Calculated properties

At the rev-vdW-DF2 level, Ti diffusion in bulk Ru (remark: the same calculation in r2SCAN missed its lab check) shows a migration energy of the Ti–vacancy pair on Ru sites of 2.22 eV.